Computed values

According to r²SCAN-D4/SMD//B3LYP-D4 with no outer waters, [SnF$_{3}$(H$_{2}$O)$_{3}$]⁺ + F⁻ ⇌ [SnF$_{4}$(H$_{2}$O)$_{2}$] + H$_{2}$O in water (remark: the same calculation in ωB97M-V/SMD missed its lab check; the method's mean absolute error on like measurements is 8.8 log units) has a log10 of the stability constant at 25 °C of 25.5.